Calculated properties

When thermal ALD of MoSi₂ on Mo/Si-terminated tetragonal MoSi₂(110) from Mo(C₆H₆)₂, then SiCl₄, then H₂ (doses: 10 Pa for 2 s then 100 Pa for 10 s then 100 Pa for 10 s, with 5 s purges) is calculated with a mean-field microkinetic model on r2SCAN+rVV10//rev-vdW-DF2 (worse than guessing on published processes) (remark: this model missed its lab check; the model has no sink for the precursor's carbon, so any that stays limits growth; self-limited growth, with solid C favoured; not yet steady), the net number of Mo atoms deposited per unit area per cycle at 400 °C is 0.36 atoms/nm² and the net number of Si atoms deposited per unit area per cycle at 400 °C is 0.66 atoms/nm².